Calculated properties

ordered CdSe0.5Te0.5 in R3m, no. 160 / SCAN (remark: doubtful: it includes the strain energy of another functional's geometry) / ΔE_f -0.56 eV per atom
FePt2Ni9 in Cmmm, no. 65 / PBE / ΔE_f -0.07 eV per atom
PbC in P63/mmc, no. 194 / LDA / ΔE_f 1.95 eV per atom
NbNiAl2 in I-4m2, no. 119 / MACE-MPA-0 (machine-learned potential) / ΔE_f -0.30 eV per atom
chromium antimonate in Cmcm, no. 63 / SCAN (remark: not the ground state; doubtful: it includes the strain energy of another functional's geometry) / ΔE_f -1.76 eV per atom
CdIn2SiO6 in P4/mmm, no. 123 / MACE-MPA-0 (machine-learned potential) / ΔE_f -1.12 eV per atom
GaAlAsSb in P3m1 / optB88-vdW / ΔE_f -0.29 eV per atom
TmCr4C4 in P42/n, no. 86 / PBE / ΔE_f -0.04 eV per atom
MgSn2ZnO4 in Pm / PBEsol / ΔE_f -1.51 eV per atom
ordered W0.5Mo0.5SSe in Pm, no. 6 / SevenNet-l3i5+D3(BJ) (machine-learned potential) / ΔE_f -0.81 eV per atom
ordered MgZr0.5Ti0.5O3 in I4mm, no. 107 / r2SCAN / ΔE_f -3.05 eV per atom
NbRuCoAl in P4mm, no. 99 / PBE (remark: doubtful: it includes the strain energy of another functional's geometry) / ΔE_f -0.41 eV per atom